Calculated properties

| crystal | space group | system | theory | remark | result |
|---|---|---|---|---|---|
| gaseous Ir(NMe2)2 | - | name: bis(dimethylamido)iridium | binary-encounter-Bethe (BEB) theory on Hartree-Fock orbitals with an ωB97M-V threshold | not checked against measurements; its ionization threshold is unsure; Hartree-Fock's electronic state may differ from DFT's | kiz (Maxwellian, Te = 2 eV) 8.4e-16 m³/s; kiz (Maxwellian, Te = 3 eV) 5.5e-15 m³/s; kiz (Maxwellian, Te = 5 eV) 3.1e-14 m³/s; kiz (Maxwellian, Te = 10 eV) 1.5e-13 m³/s |
| bulk crystalline LaF3 | P-3c1 | etch reaction LaF3(s) + Hdmae(g) → LaF2(dmae)(g) + HF(g) (dmae = 2-dimethylaminoethoxide) | r²SCAN+rVV10 | - | overall energy of reaction per atom etched 4.57 eV |
| phosphorus-doped oxide (PSG) with 1 P per 8 Si (Si32P4O74 cell) | - | reaction P-O + NH3 → P-NH2 + H-O of one molecule with one P-O bond, single 1.59 Å bond picked for low TS energy, attacked P 4-fold coordinated by O, leaving O 2-fold coordinated by P, bond angle at that O 132° | r²SCAN+rVV10 | the glass is a bond-switching model | computed electronic gap of the cell at k = 0 before the gas molecule enters 5.77 eV; computed Γ-point band gap of the supercell in the pre-reaction complex 4.75 eV; computed Γ-point band gap of the product supercell 5.35 eV |
| monoclinic HfO2(001) between Ti3AlC(001) electrodes | - | O atom (bonded to 3 Hf at 2.06 to 2.11 Å; 4.9 Å into the monoclinic HfO2(001) from the electrode's outer plane) in a stack | LAK ΔSCF on r²SCAN geometries | atoms' shifts narrowly missed their lab check; one small model of the interface; the stack's own moments are left out; the oxide's binding energies are probably too high | O 1s CEBE (zero at EF, scale calibrated to one measured line) 531.75 eV |
| TiN(111), with a full layer of O in the places of the next N, and H on one O in three, carrying the product of Mo(CO)6 → Mo(CO)5* + CO | - | H2 adsorbed, cell footprint 0.93 nm² | r²SCAN+rVV10 | the precursor's own reaction is doubtful | change in the cell's dipole moment on adsorption (positive if its positive end points outward) -0.01 e Å; adsorbate-induced work function shift 0.03 eV; zero-point energy correction to the adsorption energy 0.07 eV; harmonic adsorption entropy at 250 °C and 1 bar -80 J/(mol K) |
| Al vacancy on Al/Cu-terminated D513 Cu2Al3(10-10) | - | unreconstructed surface, lowest-energy termination | r²SCAN + transition-state theory with r²SCAN vibrations | this method missed its lab check on pure metals' adatoms; its lowest form is Cu vacancy plus Cu on Al's site; a lower form of the defect may exist; this ideal face wouldn't be stable in equilibrium | log10 of the surface-defect hopping diffusivity in cm²/s at 300 °C, transverse to [010] -18.0; log10 of the surface diffusion coefficient for mass transport times layer thickness, δD_s in cm³/s, at 100 °C across [010] for the stoichiometric crystal -41.4; log10 of the surface diffusion coefficient for mass transport times layer thickness, δD_s in cm³/s, at 300 °C across [010] for the stoichiometric crystal -29.8; log10 of the surface diffusion coefficient for mass transport times layer thickness, δD_s in cm³/s, at 400 °C across [010] for the stoichiometric crystal -26.6 |
| an extra Ir atom in amorphous Ta2N | - | relaxed from the largest voids, mean over sites | r²SCAN | a learned potential made the glass | Bader charge of Ir at the saddle point of the lowest-barrier hop -1.67 e; atomic volume of Ir from Bader analysis, saddle point of the easiest hop 22.7 Å3; local moment on the Ir atom at the top of the lowest migration barrier 0.0 μ_B; dNN(Ir) at the saddle point of the lowest-barrier hop 2.37 Å |
| α-cristobalite SiO2 cut along the (101) plane and hydroxylated to 4.9 Q³ Si–OH groups per nm² | - | etch step (*O)3HfF + HF(g) → (*O)2HfF2···*OH (HF adding across the Hf-O back bond; Hf in place of the reacting Si atom), computational cell spanning 1.63 nm² in the surface plane | r²SCAN+rVV10 | charges from the smooth valence density | Bader charge QB (reacting Hf, TS) 2.67 e; Bader charge QB (reacting O, TS) -1.47 e; Bader charge QB (reacting F, TS) -0.76 e; Bader charge QB (reacting H, TS) 0.73 e |
| Al(C2H5)2(acac) adsorbed on Al/Sc-terminated Al3Sc(111) | - | acac: acetylacetonate | detailed balance with unit sticking on optB88-vdW//rev-vdW-DF2 | the same calculation in rev-vdW-DF2 missed its lab check on binding energies | log10(k_des/s⁻¹) at 200 °C 3.7; log10(k_des/s⁻¹) at 300 °C 6.5; log10(k_des/s⁻¹) at 400 °C 8.5 |
| hydroxylated α-Al2O3(1-102) substrate with 4.1 × 10¹⁴ terminal and 4.1 × 10¹⁴ bridging OH groups per cm² | - | Si atom (in C3H9Si; bonded to 3 C, and to O of the surface) of the adsorbed product of the step O-H* + SiMe3(NMe2) → O-SiMe3* + HNMe2, adsorption density 0.82 nm⁻² | PBEsol ΔSCF on r²SCAN+rVV10 geometries | not checked against measurements; the product may have lower forms | Si 2p3/2 XPS chemical shift vs. Si bonded to N and 3 C in gas-phase DMATMS -0.79 eV |
| amorphous Si3N4 with 4.3×10¹⁴ cm⁻² NH2 and 4.3×10¹⁴ cm⁻² NH | - | SiHCl3 adsorbed, cell footprint 1.16 nm² | transition-state theory on optB88-vdW//r²SCAN+rVV10 | not checked against measurements; includes a surface proton's move; one patch of a glass that a learned potential made; the slab has a lower form | Arrhenius activation energy Ea,des for desorption of the intact molecule, T = 250 °C 0.85 eV; lg(k_des/s⁻¹), molecular desorption, T = 150 °C 7.8; lg(k_des/s⁻¹), molecular desorption, T = 250 °C 9.7; lg(k_des/s⁻¹), molecular desorption, T = 350 °C 11.0; lg(k_des/s⁻¹), molecular desorption, T = 450 °C 12.0 |
| AlN | - | complex of a vacant Al site and interstitial H, charge 0, spin 1, about Cs symmetry, nucleus: Al with 4 N at 1.84 to 1.92 Å, 4.55 Å from the atom with the most spin | r²SCAN on HSE06 geometries | the isotropic part lacks core polarization | isotropic hyperfine parameter a for ²⁷Al -5.46 MHz; ²⁷Al dipolar hyperfine coupling b (A∥ = a_iso + 2b) 0.54 MHz |